Calculated properties

When Ga2SeTe2 quintuple layer of α-In2Se3 type (Te-Ga-Se-Ga-Te from the top) (second-lowest form kept from a search in a 1×1 cell, on the polar form's lattice, space group Cm) is calculated with r²SCAN+rVV10 (remark: not checked against measurements; the gap closes away from the polar form, so it's sensitive to the k-mesh; the polar form has no barrier to reversal; only roughly relaxed, and may have returned to the polar or another known form), the ΔE relative to the polar phase is -101.00 meV per 5-atom cell.
When a nearest-neighbor Ta(Hf)–H(i) pair in ordered Hf0.5Zr0.5O2 [Pc] (polar orthorhombic phase, Hf and Zr in alternate (001) planes, charge +1, spin 1/2, about C1 symmetry, nucleus: O with 1 Ta at 2.05 Å, 1 Zr at 2.15 Å, 1 Hf at 2.17 Å and 1 H at 2.18 Å, 2.05 Å from the atom with the most spin) is calculated with hybrid DFT (HSE06) (remark: this charge is never the stable one), the ¹⁷O A_iso is 4.05 MHz, the anisotropic ¹⁷O hyperfine coupling constant b (A∥ = a + 2b) is -4.06 MHz, the ¹⁷O quadrupolar coupling constant C_Q is 2.59 MHz, the asymmetry parameter η is 0.24, the net unpaired spin inside the atomic Voronoi polyhedron is 0.038 electrons and the local s-channel spin population (PAW-sphere projection) is -0.001 electrons.
When the reaction AlI3* → AlI2* + I* on Al-terminated γ-TiAl(110) precovered with 8.8 CH3 per nm² (1.37 nm² cell) is calculated with harmonic transition-state theory on RPBE//rev-vdW-DF2 (remark: the layer has a lower arrangement that the search missed; the barrier may be too high, as the path starts above the reactants' lowest state; the saddle has no imaginary mode on a rigid slab; the surface itself rearranges; the search may have missed a lower arrangement of the layer; may include a further rebuilding of the surface; the layer is metastable; may be too fast, as any rise to the separated fragments isn't counted), the log10 of the reactive sticking coefficient at 300 °C, neglecting site blocking by the layer is -28.4.
When Ni in place of one N atom in the top plane of the TiN(100) surface (Ni relaxes off the site) is calculated with RPBE on rescaled rev-vdW-DF2 geometries (remark: the same calculation in rev-vdW-DF2 missed its lab check on pure metals), the substitution energy (Ni taken from ferromagnetic solid Ni, N returned to gaseous NH3 minus 3/2 H2) is 2.03 eV and the solute segregation energy (zero at the corresponding site 4.3 Å deep, negative where this site is more stable) is -1.87 eV.
We ran r²SCAN ΔSCF on HSE06 geometries on an O atom (bonded to 3 Al at 1.73 to 2.15 Å; 4.5 Å from the defect's centre; 3.4 Å into the amorphous Al2O3 from the interface) at an O vacancy (charge 0; 2.6 Å into the amorphous Al2O3 from the interface) in a stack of amorphous Al2O3 film on a β-Ga2O3(-201) substrate (remark: atoms' shifts narrowly missed their lab check; one small model of the interface; the glass has partly ordered) and found that its O 1s BE shift vs. the same atom without the defect is -0.05 eV.
When the reaction Zr-O + H2S → Zr-SH + H-O of one molecule with one Zr-O bond in ZrO2 glass (at one 2.04 Å bond picked as typical, with the attacked Zr bonded to 6 O, and the leaving O to 3 Zr at angles of 106° and 142° to the bond) is calculated with r²SCAN on r²SCAN+rVV10 geometries (remark: the same calculation in r2SCAN+rVV10 missed its lab check on reaction energies; a learned potential made the glass; other bonds change too; the search is unsure in glasses with a metal; the attacked bond doesn't fully break), the ΔE_rxn (vs. free molecule + empty glass, negative = favourable) is 1.98 eV.
We ran r²SCAN+rVV10 on a surface Si atom (bonded to 2 Si and 4 Ti, and to Si of the adsorbate; 0.2 Å below the adsorbate-free surface's top heavy atom) beside intact adsorbed SiH2(NHtBu)2 on bare TiSi2 (001) substrate (C54 phase) (coverage 0.64 per nm²) (remark: the thin slab distorts; the surface is metastable, as it has a lower form; at best metastable, as a reacted form is lower) and found that its length of the shortest silicon–silicon bond is 2.39 Å, its length of the longest silicon–silicon bond is 2.45 Å, its shortest Si-Ti bond distance is 2.50 Å, its longest Si–Ti bond length is 2.85 Å and its bond distance r(Si–Si) to the adsorbate is 2.39 Å.
We ran PBEsol ΔSCF on r²SCAN+rVV10 geometries on an N atom (bonded to C and N, and to Ta of the surface) of intact adsorbed benzotriazole on distorted form of the adsorbate-free c-TaN(100) surface (coverage 0.65 per nm²) (remark: not checked against measurements; the thin slab distorts; the surface is metastable, as it has a lower form; the slab is probably too thin, so it may be 0.4 eV off) and found that its core-level N 1s binding-energy shift (relative to N bonded to N and C in gaseous benzotriazole, after adding the adsorbate-free surface's work function) is -2.83 eV.
When the reaction Si-H* + Fe(iPr-amd)2 → Si-Fe(iPr-amd)* + HiPr-amd (ligand exchange on a hydrogen-ended surface; iPr-amd = N,N'-diisopropylacetamidinato) on silicon (100)-(2×1) surface, dimer dangling bonds each saturated by one H (1.18 nm² cell) is calculated with r²SCAN+rVV10, the ZPE shift of the initial-state adsorption energy (before reaction) is -0.01 eV and the zero-point vibrational energy (ZPVE) correction to the reaction energy between separated reactants and separated products is 0.12 eV.
When SiH2I2 on Si-terminated tetragonal WSi2(112) with 8.0 preadsorbed Cl atoms per nm² (1.24 nm² cell) is calculated with r²SCAN+rVV10//rev-vdW-DF2 (remark: the same calculation in rev-vdW-DF2 missed its lab check on clean surfaces; the surface itself rearranges; the layer rearranges into a lower form than its reference; the layer has a lower arrangement that the search missed; may include a further rebuilding of the surface), the adsorbate binding energy (negative = attractive) is -0.44 eV and the coverage-induced change in adsorption energy from the clean surface (positive if weaker) is 0.22 eV.
When an In atom (bonded to 6 O; 3.91 Å from the defect) at an O vacancy (charge 0; the missing O was bonded to 2 In and 2 Ga; nearest metals Ga at 1.7 Å, In at 1.9 Å, Ga at 2.6 Å, In at 2.7 Å and Ga at 3.6 Å) in non-crystalline In–Ga–Zn oxide with [In]:[Ga]:[Zn] = 2:3:1 is calculated with DFT (r2SCAN) (remark: such values missed their lab check, which had only other elements; a learned potential made the glass), the quadrupole coupling constant C_Q of ¹¹⁵In is 143 MHz and the electric field gradient asymmetry parameter is 0.51.
When an N atom (in NO2; bonded to 2 O) of reacted HNO3 (split into NO2 (on Cu) and OH (on Cu)) on bare Cu(111) surface (coverage 1.14 per nm²) is calculated with PBEsol ΔSCF on r²SCAN+rVV10 geometries (remark: not checked against measurements; other products may be lower), the XPS chemical shift of N 1s vs. N bonded to 3 O in HNO3(g) (adsorbate-free surface work function added) is -8.64 eV.
We ran LAK on r²SCAN geometries on an O atom (bonded to 3 Ga; 3.73 Å from the defect) at interstitial H (charge -1; as a hydroxyl; nearest metals Ga at 2.5 Å, Ga at 2.5 Å, Ga at 2.7 Å, Ga at 2.9 Å and Ga at 3.1 Å) in Ga2O3 in the amorphous phase (remark: such values missed their lab check; a learned potential made the glass; metals trap two of the electrons; the sign means little, as η is near 1) and found that its C_Q (e²qQ/h) of ¹⁷O is 4.35 MHz.
We ran DFT (PBEsol) on randomly distributed substitutional Zn on Ru sites in ruthenium (Ru) [P6_3/mmc] (3.1 per 100 lattice sites) and found that its atomic RMSD from ideal lattice sites is 0.02 Å and its largest principal strain against the perfect crystal at equal volume, in any cell, uncertain by up to 2 points is 0.2 %.
We ran hybrid DFT (HSE06) on the Mn(i) defect in ordered Ga0.25Al0.75P [P-43m] (an ordered alloy) (remark: a lower state may be missing; this method missed its lab check) and found that its maximum stable charge state is 2 e and its q_min (lowest stable charge state) is 0.00 e.
We ran r²SCAN ΔSCF on r²SCAN+rVV10 geometries on an N atom (bonded to N) of intact adsorbed N2O on fluorinated monoclinic HfO2(001), with 7.6 bridging F per nm² (coverage 0.95 per nm²) (remark: not checked against measurements; one of several forms of this termination; the surface is metastable, as it has a lower form) and found that its initial-state component of the N 1s binding-energy shift with respect to N bonded to one other N in the free N2O molecule is 1.35 eV.
When an interstitial H atom near the interface of Si3N4 with GaN(1-100) (2.2 Å into the GaN from interface 2, bonded to 1 N at charge +1, bonded to 3 Ga at charge -1) is calculated with hybrid DFT (HSE06) (remark: one site in one model; its rebonding leaves an atom further out short of a bond; the defect moves or rebonds away from this site; the H stays a proton, with its electrons on the stack's own atoms; this method missed its lab check), the Hubbard U of the defect level, U_eff, with q = 0 as the middle charge state is -0.47 eV.
When a C atom (bonded to 1 C at 1.51 Å and 3 Si at 1.94 to 1.98 Å; 1.6 Å from the defect's centre; 6.3 Å into the 4H-SiC from the interface at the Si face (0001) of 4H-SiC) at a Si vacancy (charge +2; 5.8 Å into the 4H-SiC from the interface at the Si face (0001) of 4H-SiC) in a stack of SiO2 on the polar faces of 4H-SiC is calculated with HSE06 ΔSCF (remark: atoms' shifts narrowly missed their lab check; one small model of the interface; atoms move off their sites), the C 1s BE shift vs. the same atom without the defect is 1.87 eV.
When the bond-breaking step that turns adsorbed C2H4 into adsorbed CH2CH plus hydrogen adatom on Hf/N-terminated HfN(100) is calculated with optB88-vdW//rev-vdW-DF2 (remark: the same calculation in rev-vdW-DF2 missed its lab check), the reaction barrier measured from the adsorbed reactant is 0.98 eV and the E_TS − E(gas-phase reactant) is -0.16 eV.
We ran r²SCAN with HSE06 band edges on the Ni(Zr) defect in ordered PbZr0.5Ti0.5O3 [R3m] (in the growth that favours it most, with chemical potentials relative to the elements of -1.31 eV for Ni and -9.04 eV for Zr) (remark: not converged with the cell's size; not checked against measurements) and found that its formation energy (charge +4, Fermi level at VBM) is -0.12 eV and its formation energy (charge -3, Fermi level at VBM) is 6.65 eV.
When the band of the umbrella of CH3 bonded to Si (3 modes per cell) at the reacting site after the step S-H* + SiMe3(NMe2) → S-SiMe3* + HNMe2 on dimerized Ge(100)-(2×1) slab with one Ge–SH and one Ge–H bond per dimer (all Ge–SH on the same side of the row) (1.3 nm² cell) is calculated with r²SCAN+rVV10 (remark: the product may have lower forms), the harmonic vibrational frequency of the band's lowest mode is 1262 cm⁻¹ and the highest harmonic normal-mode frequency within the band is 1272 cm⁻¹.
When an O atom (neighbours Ga at 1.81 Å (which has 4 O), Ga at 1.83 Å (4 O), Zn at 2.08 Å (5 O); 2.68 Å from the defect) at an O vacancy (charge 0; the missing O was bonded to 3 Ga; nearest metals Ga at 1.6 Å, Ga at 1.7 Å, Ga at 2.3 Å, Ga at 3.2 Å and Ga at 3.3 Å) in amorphous Ga-Zn-O with Ga:Zn = 5:1 is calculated with HSE06 ΔSCF on r²SCAN geometries (remark: not checked against measurements; a learned potential made the glass; includes a lasting rearrangement of the glass), the ΔBE(O 1s) relative to the O mean in the defect-free film is -0.26 eV.
When Ti at the Σ5 symmetric tilt grain boundary with [001] tilt axis and (310) GB plane in bcc W (one solute atom per 0.79 nm²) is calculated with DFT (r2SCAN) (remark: this method missed its lab check), the solute binding energy at the most stable site relative to a substitutional site in bulk W, negative if bound is 0.09 eV.
When the reactant complex of the gas-phase oxidative addition RhCl(PF3) + HF → RhHClF(PF3) (triplet) is calculated with PW6B95-D3(BJ)//ωB97X-D3(BJ) (remark: not checked against measurements), the enthalpy relative to the separated reactants at 298 K is -43.4 kJ/mol.